Computed values

We ran r2SCAN on the V_La-Hf_La complex in hexagonal La₂O₃ (P-3m1, #164) (net charge -2, at the O lattice position having 4 La atoms 2.37 to 2.45 Å away) (remark: such values missed their lab check, which had only other elements) and found that its initial-state La 3d binding-energy shift from the perfect crystal (one atom 2.3 Å from the defect's centre) is -0.22 eV, its initial-state La 3d binding-energy shift from the perfect crystal (one atom 3.1 Å from the defect's centre) is -0.30 eV, its initial-state La 3d binding-energy shift from the perfect crystal (one atom 3.6 Å from the defect's centre) is -0.20 eV, its initial-state La 3d binding-energy shift from the perfect crystal (one atom 4.7 Å from the defect's centre) is -0.24 eV, its initial-state La 3d binding-energy shift from the perfect crystal (one atom 5.2 Å from the defect's centre) is -0.49 eV and its initial-state La 3d binding-energy shift from the perfect crystal (one atom 5.5 Å from the defect's centre) is -0.44 eV.